Computed values

crystal & space group & case & theory & remark & result \\
\hline
Ni(CH₂CHCH₂)* + H* → Ni* + CH₃CHCH₂* on an Al-terminated NiAl(100) slab & - & - & harmonic transition-state theory on RPBE//rev-vdW-DF2 & a lower minimum lies just before the saddle & log10 of the forward rate constant in s⁻¹ (200 °C, per site at unit coverages) -1.1; log10 of the forward rate constant in s⁻¹ (300 °C, per site at unit coverages) 1.4; log10 of the forward rate constant in s⁻¹ (400 °C, per site at unit coverages) 3.1 \\
pristine GaN (101̄0) facet & - & Mg atom (bonded to 4 C, and to 2 N of the surface) of intact adsorbed MgCp2, coverage 1.01 per nm² & r²SCAN ΔSCF on r²SCAN+rVV10 geometries & its lab check passed, but had no case like this; partly dissociated, with a bond stretched by over 18%; its calibration, in a metal, may not carry over & core-level Mg 2p3/2 binding energy (from the vacuum level of the adsorbate-free surface, calibrated to one measured line) 55.88 eV \\
4H-SiC & - & B-Al pair (BSi–AlSi), 4H polytype, charge -1, spin 1/2, on the hexagonal site of Si and the quasi-cubic site of Si, about Cs symmetry, nucleus: Si with 4 C at 1.85 to 1.90 Å, 1.86 Å from the atom with the most spin, mean of 2 alike & r²SCAN on HSE06 geometries & the isotropic part lacks core polarization & isotropic ²⁹Si hyperfine coupling a 27.6 MHz; axial ²⁹Si hyperfine coupling b (A∥ = a + 2b) 0.55 MHz \\
SiH₃CH₃* → SiH₂CH₃* + H* on the Si-terminated Mo₃Si(110) surface with 3.7 PF₃/nm² preadsorbed & - & 1.35 nm² cell & harmonic transition-state theory on rev-vdW-DF2 & this method missed its lab check on clean surfaces' barriers; the layer rearranges into a higher form than its reference, and a lower one may exist; the saddle has no imaginary mode on a rigid slab & log10 of the forward rate constant in s⁻¹ (200 °C) 11.7; log10 of the forward rate constant in s⁻¹ (300 °C) 11.9; log10 of the forward rate constant in s⁻¹ (400 °C) 12.0; log10 of the backward rate constant in s⁻¹ (300 °C, per site at unit coverages) 10.1 \\
the aqueous cleavage of the Ge-O bond of Ge(OH)3-OGe(OH)3 (a cluster model of GeO2) by water & - & 1 further explicit water, in pure water, associative path & LC-ωPBE-D3(BJ)/SMD//B3LYP-D4 & this method missed its lab check; in ωB97M-V/SMD it lies below a neighboring minimum, so is no barrier from that side & Gibbs energy of the first transition state relative to the separated reactants (Ge-O forms, 25 °C) 35.5 kJ/mol \\
AlN & - & Fe incorporated on the Al sublattice (FeAl), charge +1, spin 2, about C3v symmetry, nucleus: Al with 4 N at 1.87 to 1.90 Å, 3.14 Å from the atom with the most spin, mean of 6 alike & HSE06 hybrid DFT & - & net spin on the atom (in its Voronoi cell) 0.012 electrons; net s spin on the atom (in its PAW sphere) 0.002 electrons; net p spin on the atom (in its PAW sphere) 0.004 electrons; net d spin on the atom (in its PAW sphere) 0.003 electrons \\
amorphous oxide with a metal composition of In:Ga:Zn = 1:1:2 & - & O atom (bonded to 3 In and 1 Zn; 2.81 Å from the defect) at an O vacancy (charge +2; the missing O was bonded to 2 In and 2 Zn; nearest metals Zn at 2.3 Å, In at 2.3 Å, In at 2.4 Å, Zn at 2.9 Å and Zn at 3.2 Å) & r2SCAN meta-GGA & not checked against measurements; a learned potential made the glass; includes a lasting rearrangement of the glass; without the cell's charged background, about 0.2 eV higher per unit of positive charge; with the core hole its sign may differ & initial-state O 1s binding-energy shift (relative to its element's mean in the defect-free film) 0.43 eV; initial-state O 1s binding-energy shift (relative to the same atom without the defect) 0.56 eV \\
an O vacancy near the interface of monoclinic HfO2(001) on amorphous SiO2 & - & 6.0 Å into the amorphous SiO2 from interface 1, total charge 0, reaction: Si-Si + HCl → Si-Cl + H-Si & RPBE & one path at one site in one model; not checked against measurements & energy of the transition state relative to the neutral site alone and HCl in the gas 2.26 eV; energy of the final state relative to the neutral site alone and HCl in the gas 0.46 eV \\
gas-phase reaction of IrH(PF₃)₃ with Si₂H₆ giving the oxidative-addition product IrH(SiH₃)₂(PF₃)₃ & - & - & ωB97M-V//ωB97X-D3(BJ) & this method missed its lab check on transition metals' reaction enthalpies & reaction enthalpy at 298 K -205.2 kJ/mol; Gibbs energy of reaction at 100 °C and 1 bar -131.6 kJ/mol; Gibbs energy of reaction at 200 °C and 1 bar -111.6 kJ/mol; Gibbs energy of reaction at 300 °C and 1 bar -91.6 kJ/mol; Gibbs energy of reaction at 400 °C and 1 bar -71.8 kJ/mol \\
amorphous Ga-Zn oxide (Ga:Zn = 1:2) & - & O atom (of a hydroxyl; neighbours Zn at 2.05 Å (which has 3 O), Zn at 2.08 Å (5 O), Zn at 2.16 Å (5 O); H at 0.968 Å; 0.97 Å from the defect) at interstitial H (charge -1; as a hydroxyl; nearest metals Zn at 2.2 Å, Zn at 2.4 Å, Zn at 2.4 Å, Zn at 2.4 Å and Zn at 2.7 Å) & r2SCAN meta-GGA & such values missed their lab check; a learned potential made the glass; metals trap two of the electrons, and in HSE06 such forms are almost never as stable as charge +1; includes a lasting rearrangement of the glass & quadrupole coupling C_Q of ¹⁷O -6.73 MHz; field-gradient asymmetry η 0.25 \\
bare Ru(0001) & - & band of the Ru-F stretch of F bonded to Ru and W (mixed with the skeletal bend at W bonded to five F and three Ru; one mode per cell) at the reacting site after the step WF6 → WF5* + F*, 1.0 nm² cell & r²SCAN+rVV10 & not checked against measurements; the product may have lower forms & infrared intensity (per cell, field normal to the surface) 14 km/mol \\
clean Pt(111) surface & - & O atom (bonded to 3 Pt of the surface) of the adsorbed product of the step OMe* → O* + CH3* (earlier: OMe is adsorbed alone), coverage 0.94 per nm² & PBEsol ΔSCF on r²SCAN+rVV10 geometries & the program warned about the relaxation's electronic state; the product may have lower forms & core-level O 1s binding energy (from the Fermi level, calibrated to one measured line) 530.23 eV \\
A-La₂O₃ & - & vacancy-Si pair (VO–SiLa), charge +2, spin 1/2, on the O site with 6 La at a mean 2.73 Å, about Cs symmetry, nucleus: La with 6 O at 2.33 to 2.66 Å, 3.85 Å from the atom with the most spin, mean of 2 alike & DD-PBE0 on HSE06 geometries & the isotropic part lacks core polarization & isotropic ¹³⁹La hyperfine coupling a 186 MHz; axial ¹³⁹La hyperfine coupling b (A∥ = a + 2b) 25.1 MHz \\
Cu₂Al₃ & P3̄m1 & freestanding [0001]-oriented nanowire, 1.22 nm in diameter,, 40 atoms per repeat, as Al24Cu16, 300 K, current along the wire & r2SCAN meta-GGA & not checked against measurements & ballistic conductance (Fermi level shifted by -0.2 eV) 6.78 G₀; ballistic conductance (Fermi level shifted by -0.1 eV) 6.42 G₀; ballistic conductance (Fermi level shifted by +0.1 eV) 3.89 G₀; ballistic conductance (Fermi level shifted by +0.2 eV) 6.30 G₀ \\
H loss from adsorbed SiH₂I₂ to give SiHI₂* and H* on Ni/Si-terminated NiSi(111) with 7.8 atoms/nm² of predeposited Ni & - & 1.16 nm² cell & r²SCAN+rVV10//rev-vdW-DF2 & the same calculation in rev-vdW-DF2 missed its lab check on clean surfaces' barriers; the surface itself rearranges; an adsorbate has partly split; an adsorbed state may be short-lived; it may split as it lands; the path may rise further; only an estimate, as no saddle converged; further bonds break past the saddle; the top lies below the separated reactants or products & activation barrier from the adsorbed reactant 0.01 eV \\
EtOH adsorbed on GaAs(110), with one OH on each top Ga and one H on each top As & - & coverage 0.74 per nm², intact & rev-vdW-DF2//r²SCAN+rVV10 & not checked against measurements; the surface is metastable, as it has a lower form & adsorption energy (negative if bound) -0.79 eV \\